First-principles data

Ru3Co5 (Pmm2, No. 25) by DFT (r2SCAN) (remark: doubtful: it includes the strain energy of another functional's geometry) -> E_f 0.18 eV per atom
CaAg6Ge2 (P4/mmm, No. 123) by hybrid DFT (HSE06) -> E_f -0.15 eV per atom
Bi4SSe5 (C2/m, No. 12) by DFT (r2SCAN) -> E_f -0.35 eV per atom
Mg2Cu3Si (R-3m, No. 166) by PET-OMat-S (machine-learned potential) -> E_f -0.22 eV per atom
Sr2ZnO3 (P-3m1, No. 164) by rMS-RPBEl -> E_f -1.96 eV per atom
delafossite CuScO2 (R-3m) by RPA@r2SCAN -> E_f -2.64 eV per atom
Lu2AsSb (R-3m) by hybrid DFT (HSE06) (remark: doubtful: it includes the strain energy of another functional's geometry) -> E_f -1.44 eV per atom
Zr2Mo2C3N (R-3m) by DFT (r2SCAN) -> E_f -0.57 eV per atom
LuCo (R-3m) by MS-PBEl -> E_f 0.21 eV per atom
LaAg3Al2 (P6/mmm, No. 191) by MS-PBEl -> E_f -0.36 eV per atom
Zn4BiSe2Cl (I4/mmm, No. 139) by DFT (PBEsol) -> E_f -0.25 eV per atom
CaBPO5 (P3_221, No. 154) by DFT (PBEsol) -> E_f -2.71 eV per atom